Task: estimate the HISS result for the complex formed by a vacant O site and C replacing O (Va_O–C_O) in beta-Ga₂O₃ (at O sites with 3 Ga neighbors (average 1.91 Å) and 4 Ga neighbors (average 2.01 Å), spin moment 0 μB in the +2 charge state and 1 μB in the +1 charge state, with the +2 charge state in a metastable structure) (remark: one charge is never the lowest (negative U); such values missed their lab check).
Answer: vertical emission energy for radiative capture of an electron by the defect in charge state +2 1.95 eV and vertical photoionisation energy for electron release from charge state +1 3.99 eV

Q: What does r²SCAN give for the complex formed by a vacant O site and Y replacing Al (Va_O–Y_Al) in corundum (Al₂O₃) (overall spin moment 1 μB when the defect charge is +1, 0 μB when it is 0) (remark: such energies were too low in their lab check)?
A: The vertical emission energy for radiative capture of an electron by the defect in charge state +1 is 2.16 eV, the vertical photoionisation energy for electron release from charge state 0 is 4.97 eV, the vertical emission energy for radiative hole capture at charge state 0 is 2.18 eV and the vertical optical ionization energy, hole to the valence band, initial charge state +1 is 4.99 eV.

Task: estimate the HISS result for Ti replacing Si (Ti_Si) in Si₂N₂O in Cmc2₁ (overall spin moment 0 μB when the defect charge is 0, 1 μB when it is -1) (remark: such values missed their lab check).
Answer: vertical emission energy for radiative capture of an electron by the defect in charge state 0 1.88 eV, vertical photoionisation energy for electron release from charge state -1 3.98 eV, vertical emission energy for radiative hole capture at charge state -1 3.45 eV and vertical optical ionization energy, hole to the valence band, initial charge state 0 5.55 eV

Q: What does HISS give for the complex formed by a vacant Ga site and Ge replacing Ga (Va_Ga–Ge_Ga) in GaN (overall spin moment 2 μB when the defect charge is 0, 1 μB when it is -1) (remark: such values missed their lab check)?
A: The vertical emission energy for radiative capture of an electron by the defect in charge state 0 is 1.43 eV, the vertical photoionisation energy for electron release from charge state -1 is 2.86 eV, the vertical emission energy for radiative hole capture at charge state -1 is 1.19 eV and the vertical optical ionization energy, hole to the valence band, initial charge state 0 is 2.63 eV.

Task: estimate the HISS result for a Sb-on-Ga antisite (Sb_Ga) in GaSb (overall spin moment 0 μB when the defect charge is +2, 1 μB when it is +1) (remark: such values missed their lab check).
Answer: vertical emission energy for radiative capture of an electron by the defect in charge state +2 0.46 eV, vertical photoionisation energy for electron release from charge state +1 0.66 eV, vertical emission energy for radiative hole capture at charge state +1 0.42 eV and vertical optical ionization energy, hole to the valence band, initial charge state +2 0.62 eV

Q: What does HISS give for Ge replacing Zn (Ge_Zn) in ZnTe (overall spin moment 0 μB when the defect charge is +2, 1 μB when it is +1) (remark: such values missed their lab check)?
A: The vertical emission energy for radiative capture of an electron by the defect in charge state +2 is 1.53 eV, the vertical photoionisation energy for electron release from charge state +1 is 2.26 eV, the vertical emission energy for radiative hole capture at charge state +1 is 0.37 eV and the vertical optical ionization energy, hole to the valence band, initial charge state +2 is 1.10 eV.

Task: estimate the DD-r2SCAN result for the complex formed by a vacant In site and Zn replacing In (Va_In–Zn_In) in bixbyite In₂O₃ in Ia-3 (In sites: CN = 6 to O, d_avg = 2.18 Å, and CN = 6 to O, d_avg = 2.19 Å, M = 2 μB (q = 0), 1 μB (q = -1)) (remark: the host also self-traps holes; such values missed their lab check).
Answer: vertical emission energy for radiative hole capture at charge state -1 0.63 eV

Task: estimate the DD-r2SCAN result for Cr on Al's site in wurtzite AlN in P63mc (net spin 1 μB at charge +2 and 2 μB at charge +1) (remark: such values missed their lab check).
Answer: vertical emission energy for radiative capture of an electron by the defect in charge state +2 5.52 eV and vertical optical ionization energy, hole to the valence band, initial charge state +2 1.12 eV

Task: estimate the r²SCAN result for interstitial C in monoclinic ZrO2 in P21/c (net spin 1 μB at charge -1 and 0 μB at charge -2, in a metastable form at charge -2) (remark: one charge is never the lowest (negative U); the host also self-traps holes; such energies were too low in their lab check).
Answer: vertical emission energy for radiative hole capture at charge state -2 1.86 eV and vertical optical ionization energy, hole to the valence band, initial charge state -1 4.06 eV

Task: estimate the HSE result for Sr replacing La (Sr_La) in rhombohedral AlLaO₃ in R-3c (overall spin moment 2 μB when the defect charge is +1, 1 μB when it is 0) (remark: such energies were too low in their lab check).
Answer: vertical emission energy for radiative capture of an electron by the defect in charge state +1 4.42 eV and vertical optical ionization energy, hole to the valence band, initial charge state +1 1.05 eV

Q: What does DD-r2SCAN give for Mg on Hf's site in HfO2 in Pca21 (net spin 1 μB at charge -1 and 0 μB at charge -2) (remark: one charge is never the lowest (negative U); such values missed their lab check)?
A: The vertical emission energy for radiative capture of an electron by the defect in charge state -1 is 3.79 eV, the vertical photoionisation energy for electron release from charge state -2 is 6.59 eV, the vertical emission energy for radiative hole capture at charge state -2 is 0.29 eV and the vertical optical ionization energy, hole to the valence band, initial charge state -1 is 3.08 eV.

Q: What does DD-r2SCAN give for the complex formed by a vacant Si site and B replacing Si (Va_Si–B_Si) in zincblende Si₀.₅Ge₀.₅ in F-43m (atomically ordered alloy, net magnetization 1 μB/cell (q = 0), 2 μB/cell (q = -1)) (remark: the spin is unsure; such values missed their lab check)?
A: The vertical emission energy for radiative capture of an electron by the defect in charge state 0 is 0.63 eV, the vertical photoionisation energy for electron release from charge state -1 is 0.83 eV, the vertical emission energy for radiative hole capture at charge state -1 is 0.27 eV and the vertical optical ionization energy, hole to the valence band, initial charge state 0 is 0.47 eV.

Task: estimate the HSE result for In on Si's site next to interstitial Fe in diamond cubic Si in Fd-3m (net spin 4 μB at charge +1 and 3 μB at charge 0) (remark: such energies were too low in their lab check).
Answer: vertical emission energy for radiative capture of an electron by the defect in charge state +1 0.90 eV, vertical photoionisation energy for electron release from charge state 0 1.05 eV, vertical emission energy for radiative hole capture at charge state 0 0.09 eV and vertical optical ionization energy, hole to the valence band, initial charge state +1 0.24 eV

Q: What does HSE give for Bi replacing Y (Bi_Y) in C-type Y₂O₃ (Y site with 6 O ligands, mean bond length 2.28 Å, net spin moment 0 μB when the charge is +2 and 1 μB when it is +1) (remark: one charge is never the lowest (negative U); such energies were too low in their lab check)?
A: The vertical emission energy for radiative capture of an electron by the defect in charge state +2 is 2.33 eV and the vertical photoionisation energy for electron release from charge state +1 is 5.00 eV.

Task: estimate the DD-r2SCAN result for the complex formed by a vacant Zn site and Sn replacing Ga (Va_Zn–Sn_Ga) in ZnGaInO₄ in P2/m (ordered cations, spin moment of 1 μB in the 0 charge state and 0 μB in the -1 charge state) (remark: one charge is never the lowest (negative U); such values missed their lab check).
Answer: vertical emission energy for radiative capture of an electron by the defect in charge state 0 1.33 eV, vertical photoionisation energy for electron release from charge state -1 3.62 eV, vertical emission energy for radiative hole capture at charge state -1 0.47 eV and vertical optical ionization energy, hole to the valence band, initial charge state 0 2.76 eV

Task: estimate the r²SCAN result for vanadium (V, which isn't a vacancy) on La's site in hexagonal La2O3 in P-3m1 (net spin 1 μB at charge +1 and 2 μB at charge 0) (remark: the host also self-traps holes; such energies were too low in their lab check).
Answer: vertical emission energy for radiative hole capture at charge state 0 1.34 eV and vertical optical ionization energy, hole to the valence band, initial charge state +1 3.75 eV